DFT results

scheelite-type VLuO4 (I41/a, no. 88); hybrid DFT (HSE06); calculated band gap 4.33 eV; vs measured: VLuO4 (I41/amd): band gap 3.8 eV (single crystal)
monoclinic InZnCsBr4Cl2 (C2, no. 5); hybrid DFT (HSE06); calculated band gap 4.23 eV
tetragonal Al2Co3Nb (P4/mmm, no. 123); DFT-PBEsol; calculated band gap 0.00 eV
tetragonal Zn3S2Te (I-4m2, no. 119), +3.6% equibiaxial strain in (001); r2SCANh; calculated band gap 2.28 eV